{"compound": "Rb2KTlI4", "space_group": "P2/m", "system": "+1.2% strain applied along the [100] axis", "method": "rVV10", "theoretical E_g [eV]": 3.20}
{"compound": "K2MgBr2I2", "space_group": "I4/mmm", "method": "DFT-PBEsol", "bulk modulus [GPa]": 17}
{"compound": "Ag3SnF7", "space_group": "Cm", "method": "DFT-r2SCAN", "remark": "doubtful", "directional harmonic mean hole mass ⟨1/m_h*⟩⁻¹ [mₑ]": 6.171}
{"compound": "CsBe4P3", "space_group": "P4/mmm", "system": "-1% strain applied along the [100] axis", "method": "DFT-PBEsol", "remark": "without LO-TO splitting", "highest-frequency Γ mode without LO–TO splitting [1/cm]": 614}
{"compound": "WPt2", "space_group": "I4/mmm", "method": "SCAN", "remark": "doubtful: the average over energy may be far from the value at the Fermi level itself, and can even change the other way", "DOS within ~0.2 eV of E_F [states/eV per atom]": 0.392}
{"compound": "BiSbS3", "space_group": "Pmn2_1", "method": "rVV10", "theoretical E_g [eV]": 1.05}
{"compound": "Zr2CSi", "space_group": "Pmc21", "method": "DFT-HSE06", "formation energy [eV per atom]": -0.52}
{"compound": "RhPt3", "space_group": "Pm-3m", "method": "HSEsol", "DOS within ~0.2 eV of E_F [states/eV per atom]": 1.386, "mean Fermi speed [10⁵ m/s]": 3.820}
{"compound": "Be2Cd2HgS5", "space_group": "R3m", "method": "TASK", "directional harmonic mean hole mass ⟨1/m_h*⟩⁻¹ [mₑ]": 0.588}
{"compound": "ZrIr2Zn", "space_group": "P4/mmm", "system": "(110) in-plane biaxial strain of -0.75%", "method": "HSE12s", "remark": "without LO-TO splitting", "highest-frequency Γ mode without LO–TO splitting [1/cm]": 230}
{"compound": "HfZrNiS4", "space_group": "Cm", "system": "(001) in-plane biaxial strain of +2%", "method": "HLE16", "theoretical E_g [eV]": 0.34}
{"compound": "CoPt8", "space_group": "I4/mmm", "system": "(001) in-plane biaxial strain of +0.75%", "method": "SevenNet-0 (machine-learned potential)", "atomic volume [A^3/atom]": 15.3}
{"compound": "Mg2PtZn", "space_group": "Fm-3m", "method": "WC", "formation energy [eV per atom]": -0.50}
{"compound": "RuCo2Al3", "space_group": "P4/mmm", "method": "LAK", "DOS within ~0.2 eV of E_F [states/eV per atom]": 0.307}
{"compound": "LiTa2NbO8", "space_group": "Cm", "method": "DFT-PBEsol", "atomic volume [A^3/atom]": 13.3}
{"compound": "Mg3Zn4S5Se2", "space_group": "R3m", "method": "DFT-HSE06", "atomic volume [A^3/atom]": 22.0}
{"compound": "Al5N2P3", "space_group": "R3m", "method": "DFT-HSE06", "atomic volume [A^3/atom]": 16.1}
{"compound": "NbAl", "space_group": "Fd-3m", "method": "HSE12", "DOS within ~0.2 eV of E_F [states/eV per atom]": 0.381}
{"compound": "Li2TlRhO4", "space_group": "P2/m", "method": "DFT-HSE06", "transverse elastic wave velocity in the polycrystal [km s⁻¹]": 2.224, "Debye temperature Θ_D from the average sound velocity [K]": 339.1}
{"compound": "TlCaRhI6", "space_group": "P312", "method": "DFT-PBEsol", "bulk modulus [GPa]": 16}
{"compound": "Sr4N2HI", "space_group": "R-3m", "system": "in the unit cell of Ba4N2HI", "method": "PBE0+SOC", "remark": "without LO-TO splitting", "highest-frequency Γ mode without LO–TO splitting [1/cm]": 543}
{"compound": "Li2MgGeTe4", "space_group": "I-4", "method": "DFT-r2SCAN", "atomic volume [A^3/atom]": 31.5}
{"compound": "BaTeSe2", "space_group": "P4mm", "system": "+2% biaxial strain in the (001) plane", "method": "DFT-r2SCAN", "lattice parameter along the a axis [Å]": 5.521, "c [Å]": 4.320, "ρ [g/cm3]": 5.331, "mean NN distance [Å]": 2.997, "shortest Se–neighbor distance in the first coordination shell [Å]": 2.833, "maximum distance from Se to its first-shell neighbors [Å]": 2.833}
{"compound": "Ba3Hf3Sb5P", "space_group": "Cm", "method": "SevenNet-l3i5 (machine-learned potential)", "bulk modulus [GPa]": 47}